Simulation summary

[r2SCAN+D3(BJ)] 3R-WS2 [R3m], +1.5% uniaxial strain along [1-100]: E(ε) − E(0) = 2.896 meV atom⁻¹, stress along the uniaxial loading direction (positive for tension) = 3.472 GPa
[r2SCAN meta-GGA] In₄BAs₃Sb₂ [No. 160], (112̄0) biaxial strain, ε = +1.5%: E(ε) − E(0) = 4.067 meV atom⁻¹, mean biaxial stress (tension positive) = 1.641 GPa
[MACE-MPA-0 (machine-learned potential)] Pd₅MnSi [No. 123], (001) biaxial strain, ε = +2.4%: E(ε) − E(0) = 11.36 meV atom⁻¹, mean biaxial stress (tension positive) = 4.686 GPa
[MACE-MPA-0 (machine-learned potential)] MgSnP2O8 [C2/m], -1% biaxial strain in the (010) plane: E(ε) − E(0) = 0.931 meV atom⁻¹, mean biaxial stress (tension positive) = -1.273 GPa
[PBEsol+D3(BJ)] SbGaO₂Se [No. 99], (001) biaxial strain, ε = +0.75%: E(ε) − E(0) = 1.356 meV atom⁻¹, mean biaxial stress (tension positive) = 1.790 GPa
[MACE-MPA-0 (machine-learned potential)] D03 Fe₃Ge, (110) biaxial strain, ε = +2%: E(ε) − E(0) = 9.412 meV atom⁻¹, mean biaxial stress (tension positive) = 6.003 GPa
[DFT (PBEsol)] CoB [No. 62], shear strain of +3% between the [100] and [010] directions: E(ε) − E(0) = 3.784 meV atom⁻¹, stress in shear = 5.389 GPa
[PET-MAD-S 1.6 (machine-learned potential)] Al₃B₄N₇ [No. 160], -1% uniaxial strain parallel to [112̄0]: E(ε) − E(0) = 1.043 meV atom⁻¹, stress along the uniaxial loading direction (positive for tension) = -4.323 GPa